First-principles data

r2SCAN run on AlNb4N5 (P63/mmc) finished: bulk modulus B = 323 GPa
r2SCAN+rVV10 run on IrPt₄Cu₉Ga₂ (P4/mmm, #123) finished: bulk modulus B = 203 GPa